First-principles data

Calculations on TiCrC2 (space group R-3m) ((11-20) in-plane biaxial strain of +1.6%) with SevenNet-l3i5 (machine-learned potential) yield a total energy per atom referenced to zero strain of 6.094 meV/atom and an average in-plane normal stress (+ tensile, − compressive) of 6.524 GPa.

Calculations on an isolated sheet of WMoTe4 (biaxial strain ε_∥ = +1.6%) with r2SCAN yield a lowest zone-center optical phonon frequency (negative if imaginary) of 71.94 cm-1.

Calculations on RhCo3Ni4Al8 (space group P4/mmm) (-1.2% strain applied along the [001] axis) with LDA yield an average volume per atom of 11.4 Å³/atom.

With MACE-MPA-0 (machine-learned potential), we obtain for Ir2AlSi2 (space group P-3m1) a B_0 of 207 GPa.

With PBE+D3(BJ), we obtain for AlP2N3 (space group P3m1) a theoretical density of 3.363 g/cm3, an average distance from each atom to its closest neighbor of 1.809 Å, a unit-cell edge length a of 2.795 Å, a lattice parameter c of 19.11 Å and a P-site bond length averaged over the 3 nearest neighbours of 1.786 Å.

Calculations on CoAgSi2As2 (space group R3m) with PBE (remark: doubtful: it includes the strain energy of another functional's geometry) yield a formation energy per atom of 0.12 eV per atom.

With r2SCAN, we obtain for TaMn2 (space group P63/mmc) a computed VBM–CBM gap of 0.00 eV.

With PBE, we obtain for PbSn3Se8 (space group Cmmm) a DOS within ~0.4 eV of E_F of 0.644 states/eV per atom.

With WC, we obtain for an isolated sheet of Bi3SbTe6 a computed VBM–CBM gap of 0.84 eV.

Calculations on TaZnB4 (space group Pmmm) with MACE-MPA-0 (machine-learned potential) (remark: doubtful: it relaxed to a cell whose proportions differ from the given one's by over 8%) yield an average volume per atom of 9.4 Å³/atom.

Calculations on AuAg3 (space group P6_3/mmc) with PET-OMat-S (machine-learned potential) yield an energy relative to the R-3m phase of -27.29 meV/atom.

With PBE, we obtain for an isolated sheet of Mo2SSe3 (biaxial strain ε_∥ = +0.75%) (remark: doubtful) an ionization energy of 5.64 eV.

Calculations on SnSiGeO6 (space group P1) ((010) in-plane biaxial strain of +1.6%) with PBEsol yield a longest center-to-vertex distance in the Sn coordination polyhedron of 1.951 Å and an out-of-plane strain normal to (010) of -1.576 %.

With HSE06, we obtain for lonsdaleite germanium (+3% shear deformation between [1-100] and [0001]) (remark: doubtful: the step to a band edge, which was taken from another method's bands, may not hold here) a computed VBM–CBM gap of 0.00 eV.

Calculations on PtCo3GeSi3 (space group Pm) with PET-OMat-S (machine-learned potential) (remark: without LO-TO splitting) yield a highest phonon wavenumber at q = 0 (without LO–TO splitting) of 422 cm-1.

Experiment gives unstrained CdSe (P63mc) an electronic permittivity of 6. With PBEsol, we obtain for zinc-blende CdSe (space group F-43m) (on the lattice of CdS) (remark: doubtful) a relative permittivity ε_r (electronic contribution, averaged over directions) of 8.473.

With MACE-MPA-0+D3(BJ) (machine-learned potential), we obtain for Na3As-type trilithium phosphide (+1% (11-20) biaxial strain, out-of-plane dimension fixed) a total energy per atom referenced to zero strain of 0.986 meV/atom and an average in-plane normal stress (+ tensile, − compressive) of 1.122 GPa.

With PBE, we obtain for ScAlO3 (space group C2/m) a min. O–1NN distance of 1.807 Å and a longest center-to-vertex distance in the O coordination polyhedron of 2.320 Å.

Calculations on CdZn3O2Te2 (space group P-4m2) with MACE-MPA-0 (machine-learned potential) yield an elastic modulus C44 of 11.14 GPa.

With PBE, we obtain for AlB2-type TiB2 (space group P6/mmm) (remark: doubtful) a Drude plasma energy ħω_p averaged over directions of 3.559 eV, a free-carrier plasma energy in the ab plane of 3.662 eV and a Drude plasma energy ħω_p along the c axis of 3.343 eV.

Calculations on GaAlNP (space group Pmm2) (+1% (010) biaxial strain, out-of-plane dimension fixed) with MACE-MPA-0 (machine-learned potential) yield a total energy per atom referenced to zero strain of 2.356 meV/atom and an average in-plane normal stress (+ tensile, − compressive) of 2.429 GPa.

With BLYP, we obtain for FeCoZnSi (space group F-43m) (at a pressure of 3 GPa) a magnetic moment of 0.90 Bohr magnetons per atom.

With rSCAN, we obtain for Sn2C5Si (space group P3m1) a DOS within ~0.2 eV of E_F of 0.221 states/eV per atom.

Calculations on a sheet of HfTe2 (+1% biaxial strain in its plane) with PBE yield a computed VBM–CBM gap of 0.00 eV.